Computed values

[DFT-r2SCAN] ordered TaGa₂.₅Al₀.₅ (space group P2₁, No. 4): magnetic moment = 0.00 μB per atom
[rev-vdW-DF2] Bi₂Sb (space group R-3m, No. 166): magnetic moment = 0.00 μB per atom
[r2SCAN+rVV10] Sr₆Ca₂As₂Te₅ (space group R-3m, No. 166): magnetic moment = 0.00 μB per atom
[DFT-r2SCAN] Ca₃Pd₁₂Ag (space group Pmmm, No. 47): magnetic moment = 0.00 μB per atom
[r2SCAN+rVV10] Ba₂OTe (space group P4/nmm, No. 129): magnetic moment = 0.00 μB per atom
[r2SCAN+rVV10] NbPt₂ (space group Immm, No. 71): magnetic moment = 0.00 μB per atom
[DFT-r2SCAN] rock-salt ZrC (space group Fm-3m): magnetic moment = 0.00 μB per atom
[DFT-r2SCAN] Li₆Zn₆SbO₄(AsO₄)₅ (space group P1, No. 1): magnetic moment = 0.00 μB per atom